{"compound": "amorphous In-Ga-Zn oxide (In:Ga:Zn = 2:3:1)", "system": "O atom (bonded to 2 In, 1 Ga and 1 Zn at 1.88 to 2.26 Å), defect-free, quenched sample 6", "method": "LAK on r2SCAN geometries", "remark": "such values missed their lab check; a learned potential made the glass", "¹⁷O quadrupole coupling constant (C_Q) [MHz]": -1.58}